crystal & case & theory & remark & result \\
\hline
Si$_{0.5}$Ge$_{0.5}$(001)-(2×1) with H background coverage around the reaction site, fully strained to Si (−2.0%) & reaction SiHCl3(g) → SiHCl2* + Cl* (dissociative adsorption) at the two atoms of one dimer (bare Si and bare Si), 2.36 nm² surface cell & RPBE//r2SCAN+rVV10 & not checked against measurements; one random arrangement of the alloy & E$_{ads}$ of the unreacted molecule (negative = bound) 0.29 eV; reaction energy ΔE, separated reactants → product -1.40 eV \\
Pca2_1 Hf$_{0.5}$Zr$_{0.5}$O$_2$ (111) slab in vacuum (3 cation layers) & 4 H$_2$O adsorbed for every 45 Å² of each face, alternately stacked Hf and Zr planes, polar direction parallel to c & r2SCAN+rVV10 & not checked against measurements & ⟨d(M–OH)⟩ for μ_2-OH on the P− face 2.14 angstrom; average net Bader charge of 2-fold cation-coordinated OH at the negative polar surface -0.69 e; mean Bader charge of H2O bound to no cations (at the polarization's negative face) 0.01 e; avg. H$_2$O–cation bond length (H$_2$O bound to 1 cation, negative polar face) 2.27 angstrom; Bader charge averaged over H$_2$O species bonded to 1 cation at the surface with negative bound charge 0.01 e \\